Calculated properties

Formula & Space group & Case & Functional & Result \\
\hline
tungsten (W) & Im3̄m & ordered Sn-for-W substitution (1 per 16 W sites), W₁₅Sn cell in Pm-3m, no net charge & RPBE & average lattice constant a (per host unit cell) 3.211 Å \\
ruthenium metal (Ru) & P6₃/mmc & ordered Rh-for-Ru substitution (1 per 16 Ru sites), neutral Ru₁₅Rh supercell, space group P6̄m2 & DFT-r2SCAN & average lattice constant a (per host unit cell) 2.704 Å; average lattice constant ⟨c⟩ in terms of the host cell 4.264 Å \\
titanium mononitride (TiN) & Fm3̄m & ordered C-for-N substitution (1 per 8 N sites), neutral Ti8N7C cell of symmetry Fm-3m & RPBE & average lattice constant a (per host unit cell) 4.283 Å \\